compound & space group & theory & result \\
\hline
Au$_{2}$SnCuIn$_{2}$ & P$\bar{4}$m2, #115 & SevenNet-l3i5 (machine-learned potential) & mean atomic volume 23 Å³ per atom \\
La$_{2}$PtCuGe$_{2}$ & P$\bar{6}$m2, #187 & r2SCAN meta-GGA & electrical resistivity at 300 K 64 μΩ-cm \\
Sc$_{2}$Se$_{2}$Te & R$\bar{3}$m, #166 & rVV10 & m$_{h}$* (harmonic average over directions) 0.267 m_e; Hill shear modulus 18.08 GPa; polycrystalline Young's modulus (Hill) 46.27 GPa; elastic tensor component C$_{11}$ 86.85 GPa; elastic tensor component C$_{12}$ 24.91 GPa \\
LiNbRhIn & F$\bar{4}$3m, #216 & DFT-LDA & theoretical bandgap energy 0.5 eV \\